We ran DFT-PBEsol on the (11-20) Ir3 Pt1 surface (R-3m, No. 166) (8.2 Å film) and found that its surface energy is 3.02 J/m^2.
We ran DFT-PBEsol on O6 Ru1 Sc1 Sr2 (R-3, No. 148) (remark: not the ground state; doubtful: the moment doesn't fit the electron count, so bands are partly filled on this k-mesh) and found that its computed HOMO-LUMO gap is 0.000 eV.
When Mo substituting for Mn in MnNi2Zn (P4/mmm) (1 in 8) is calculated with AM05, the DOS near EF (about ±0.4 eV) is 0.620 states/eV per atom, the spin polarization ratio near the Fermi energy is -13.95 %, the total spin magnetic moment of the cell is 33.02 μ_B and the largest local magnetic moment (spin contribution) is 3.473 μ_B.
When C2 N3 Nb2 Ti3 (I4/mmm, No. 139) is calculated with DFT (r2SCAN), the V/N is 10.3 Å³ per atom.
We ran hybrid DFT (HSE06) on the (101) Ge2 Ni2 Sr1 surface (I4/mmm, No. 139) (7.6 Å film) and found that its WF is 4.17 eV.
When neutral H at an interstitial site (H(i)) in Ir1 Sn4 (C2/m, No. 12) (30-atom cell, Ir-rich) is calculated with r2SCAN+SOC (remark: doubtful: it includes the strain energy of another functional's geometry), the defect formation enthalpy ΔHf is 0.59 eV.
When Ca1 In2 Ni2 (I4/mmm, No. 139) is calculated with PBEsol+DMFT, the largest screened d-shell local moment in the paramagnetic phase is 0.085 μ_B, the highest instantaneous on-site magnetic moment of the d electrons is 0.966 μ_B and the quasiparticle mass renormalisation is 1.314.
We ran DFT-PBEsol on the neutral N vacancy (VN) (site 2 of 6) in Al1 Ga3 N3 P1 (P3m1, No. 156) (48-atom cell) and found that its DOS near EF (about ±0.4 eV) is 0.137 states/eV per atom.
When Cd2 Hg1 S3 (P3m1, No. 156) is calculated with DFT (r2SCAN), the computed min. direct gap is 0.747 eV.
We ran DFT (r2SCAN) on the neutral Zn vacancy (VZn) in Co2 Zn1 Zr3 (P4/mmm, No. 123) (24-atom cell) and found that its mean outward displacement of first-shell atoms from the defect site is -0.059 Å and its largest displacement of a host atom is 0.114 Å.
When Au substituting for Pd (AuPd) in Ge3 Pd1 Sr1 (I4mm, No. 107) (1 in 5) is calculated with DFT-PBEsol, the DOS near EF (about ±0.4 eV) is 0.316 states/eV per atom.
We ran DFT (r2SCAN) on Ca2 Ge1 S4 (P21, No. 4) and found that its computed width of the largest electronic gap close to EF is 2.856 eV and its computed HOMO-LUMO gap is 2.856 eV.
When Be1 Cu1 Se1 Te1 (Cc, No. 9) is calculated with rSCAN, the DOS near EF (about ±0.4 eV) is 0.543 states/eV per atom and the mixing energy relative to Be2SeTe and Cu2SeTe in the I-42d structure is 45.63 meV per atom.
When Na substituting for Ca (NaCa) in Ca3 Li1 O6 Sb1 (R-3c, No. 167) (1 in 12) is calculated with PBEsol+D3, the total spin magnetic moment of the cell is 0.970 μ_B and the largest local magnetic moment (spin contribution) is 0.074 μ_B.
We ran vdW-DF-C09 on the neutral Co vacancy (VCo) (site 2 of 3) in B8 Co3 Fe5 (Pm, No. 6) (32-atom cell) and found that its DOS near EF (about ±0.4 eV) is 0.678 states/eV per atom, its spin polarization ratio near the Fermi energy is -43.01 %, its total spin magnetic moment of the cell is 10.82 μ_B and its largest local magnetic moment (spin contribution) is 1.494 μ_B.
When a sheet of CdSnSCl2 (Cmcm) (2 layers) is calculated with r2SCAN+rVV10, the mean nearest-neighbour distance is 2.628 Å, the z_max − z_min of the atomic positions is 11.45 Å and the mean interlayer d-spacing is 6.481 Å.
We ran DFT-PBEsol on Ge substituting for O (GeO) in Cu1 O1 (P42/mmc, No. 131) (12.5% Ge) and found that its DOS near EF (about ±0.4 eV) is 0.477 states/eV per atom.
We ran r2SCANh on a neutral He interstitial in BaCoS2O8 (C2/m) (36-atom cell) and found that its computed width of the largest electronic gap close to EF is 3.674 eV, its computed HOMO-LUMO gap is 3.674 eV, its total spin magnetic moment of the cell is 9 μ_B and its largest local magnetic moment (spin contribution) is 2.703 μ_B.
We ran PET-OMAD-S (machine-learned potential) on In substituting for Ge (InGe) (site 2 of 3) in Au3 Ge4 La2 Pd1 (P-4m2, No. 115) (1 in 16) and found that its substitution energy E_sub is 0.00 eV.
When Co3 Ni2 Pt1 (C2/m, No. 12) is calculated with DFT (r2SCAN), the E_f is -0.02 eV atom⁻¹.
When the (100) surface of CoAg3Cu2 (C2/m) (4.1 Å film) is calculated with DFT (r2SCAN), the DOS near EF (about ±0.2 eV) is 0.406 states/eV per atom, the spin polarization ratio near the Fermi energy is -33.16 % and the largest local magnetic moment (spin contribution) is 1.918 μ_B.
When In1 Pd2 Pu2 (P4/mbm, No. 127) is calculated with DFT (LDA) (remark: not the ground state), the net magnetic moment μ is 2.12 μ_B/atom.
We ran MS1 on the neutral Te self-interstitial (Te(i)) in Ba2 S2 Te2 Zr1 (I4/mmm, No. 139) (35-atom cell, from the pure elements) (remark: doubtful: it includes the strain energy of another functional's geometry) and found that its defect formation enthalpy ΔHf is 1.54 eV.
We ran hybrid DFT (HSE06) on Ir1 Mg1 Sc1 Zr1 (F-43m, No. 216) and found that its computed HOMO-LUMO gap is 0.176 eV and its computed width of the largest electronic gap close to EF is 0.216 eV.
When the (100) surface of AgInSe2 (Pna21) (7.3 Å film) is calculated with r2SCAN+rVV10, the ionization potential (IP) is 6.00 eV.
We ran DFT-PBEsol on Mg1 Te2 Zn1 (Pm, No. 6) and found that its E_f is -0.59 eV atom⁻¹.
When a neutral Ag-on-In antisite in Ag4InBi (F-43m) (24-atom cell, from the pure elements) is calculated with PET-OMAD-S (machine-learned potential), the defect formation enthalpy ΔHf is 0.47 eV.
When the (100) surface of Sr2CdAs2 (Cmc21) (8.8 Å film) is calculated with DFT-PBEsol, the surface energy is 0.92 J/m^2.
We ran hybrid DFT (HSE06) on Mg3HfZr12 (P4/mmm) and found that its DOS near EF (about ±0.4 eV) is 0.858 states/eV per atom.
When Ge substituting for Sb (GeSb) (site 3 of 3) in As2 Ga4 In1 Sb3 (R3m, No. 160) (1 in 9) is calculated with DFT (r2SCAN), the cell length a is 4.240 Å, the unit cell dimension c is 52.23 Å, the average bond length at the dopant site (4 nearest neighbors) is 2.495 Å and the ΔV_atom/V_atom is -1.610 %.
We ran DFT (r2SCAN) on Au substituting for Pt (AuPt) (next to 8 Pt and 4 W) in Ni1 Pt6 W1 (P4/mmm, No. 123) (1 in 24) and found that its cell length a is 3.930 Å, its unit cell dimension c is 7.701 Å, its average bond length at the dopant site (12 nearest neighbors) is 2.769 Å and its ΔV_atom/V_atom is 0.428 %.
When Al1 Ge8 Sn5 Te14 (Cm, No. 8) (middle pair) is calculated with hybrid DFT (HSE06) (remark: doubtful: it includes the strain energy of another functional's geometry), the defect pairing energy (negative when pairing is favourable) is -0.174 eV.